{"compound": "the reaction CH2CHC(CCH)CHC* + O* → CHCHC(CCH)CHC* + OH* on Ru(10-15)", "method": "harmonic transition-state theory on RPBE//rev-vdW-DF2", "log10 of the forward rate coefficient in s⁻¹ per surface site at 200 °C, for unit coverages of the reactants": -4.8, "log10 of the forward rate coefficient in s⁻¹ per surface site at 300 °C, for unit coverages of the reactants": -1.6, "log10 of the forward rate coefficient in s⁻¹ per surface site at 400 °C, for unit coverages of the reactants": 0.6, "log10 of the reverse rate coefficient in s⁻¹ per surface site at 300 °C, for unit coverages of the reacting species": 0.7}
{"compound": "the reaction Mo(cyclo[C(CHCH3)CHCHCHCHCH])(PhEt)* → Mo(PhEt)* + cyclo[C(CHCH3)CHCHCHCHCH]* on Mo(321)", "system": "PhEt: ethylbenzene", "method": "harmonic transition-state theory on RPBE//rev-vdW-DF2", "remark": "close to its periodic image, so may depend on the cell's size; only an estimate, as no saddle converged", "base-10 logarithm of the forward reaction rate constant in s⁻¹ at 200 °C": -5.1, "base-10 logarithm of the forward reaction rate constant in s⁻¹ at 300 °C": -1.8, "base-10 logarithm of the forward reaction rate constant in s⁻¹ at 400 °C": 0.5}